## Ga2Sr5N4 [Cmce], temp. 600 K
r2SCAN meta-GGA results
lattice thermal conductivity along the a axis: 1.5 W m⁻¹ K⁻¹
lattice contribution to the b-axis thermal conductivity: 1.5 W m⁻¹ K⁻¹
c-axis phonon thermal conductivity k_ph: 0.97 W m⁻¹ K⁻¹